Crystal; Symmetry; System; Functional; Remark; Result
K2CdO2; Pbcn, #60; O interstitial; r²SCAN with HSE06 band edges; -; "ZPL energy for hole capture by the -1 charge state 2.32 eV; d_FC (hole capture, initial charge state -1) 2.08 eV"
CsK2Ho(PO4)2; P-3m1, #164; N incorporated on the O sublattice, site 6i at 0.18 0.82 0.66; r²SCAN with HSE06 band edges; -; "ZPL of the conduction-band-to-defect transition (initial charge state 0) 4.08 eV; Franck–Condon shift for electron capture at charge 0 1.32 eV; mean phonon energy of the q → q − 1 electron-capture transition with q = 0 74 meV; lower bound on the Huang–Rhys factor S for electron capture in charge state 0 17.8; classical CC-diagram barrier to nonradiative electron trapping by a defect of charge 0 1.45 eV; photoluminescence peak energy for radiative recombination of a conduction-band electron with the defect in charge state 0 2.76 eV"
Sr3AlP3; Cmce; Sr vacancy, site 8f at 0 0.17 0.15; r²SCAN+rVV10 with HSE06 band edges; -; "ZPL of the conduction-band-to-defect transition (initial charge state -1) 1.10 eV; Franck–Condon shift for electron capture at charge -1 0.34 eV; mean phonon energy of the q → q − 1 electron-capture transition with q = -1 28 meV; lower bound on the Huang–Rhys factor S for electron capture in charge state -1 12.1; classical CC-diagram barrier to nonradiative electron trapping by a defect of charge -1 0.42 eV; photoluminescence peak energy for radiative recombination of a conduction-band electron with the defect in charge state -1 0.76 eV"
Al2SiTe; I-42d; Mn on Al's site; r²SCAN+rVV10 with HSE06 band edges; further charges may be stable; "ZPL of the conduction-band-to-defect transition (initial charge state 0) 0.80 eV; Franck–Condon shift for electron capture at charge 0 0.20 eV; mean phonon energy of the q → q − 1 electron-capture transition with q = 0 33 meV; lower bound on the Huang–Rhys factor S for electron capture in charge state 0 6.1; classical CC-diagram barrier to nonradiative electron trapping by a defect of charge 0 0.45 eV; photoluminescence peak energy for radiative recombination of a conduction-band electron with the defect in charge state 0 0.60 eV"